Simulation summary

We ran PBEsol on Mg solute at the Σ9(114)[1-10] STGB in fcc Rh (areal solute density 1/1.23 nm⁻²) (remark: the same calculation in r2SCAN missed its lab check) and found that its segregation energy from a substitutional site in bulk Rh (negative if bound) (most stable site) is -0.70 eV.